Calculated properties

Calculations on an As dangling bond (backed by one As, one Ga and one In) with added F (charge -1; spin moment 1 μB; 0.2 Å into the In0.5Ga0.5As from the interface; nearest its centre are F at 1.4 Å, As at 1.4 Å and Al at 2.8 Å) in a stack of As-terminated In0.5Ga0.5As(001) capped with Al2O3 with PBEsol on HSE06 geometries (remark: atoms' shifts narrowly missed their lab check; one small model of the interface; the alloy is an ordered stand-in; the passivant doesn't stay bonded at the defect; the defect has rebonded away from its first site) yield an initial-state As 3d XPS shift produced by the defect at a single atomic site 1.4 Å from its center of -0.23 eV, an initial-state Al 2p XPS shift produced by the defect at a single atomic site 2.8 Å from its center of -0.95 eV, an initial-state O 1s XPS shift produced by the defect at a single atomic site 2.8 Å from its center of -0.95 eV, an initial-state In 3d XPS shift produced by the defect at a single atomic site 2.9 Å from its center of -0.19 eV, an initial-state O 1s XPS shift produced by the defect at a single atomic site 3.0 Å from its center of -0.47 eV and an initial-state As 3d XPS shift produced by the defect at a single atomic site 3.3 Å from its center of -0.20 eV.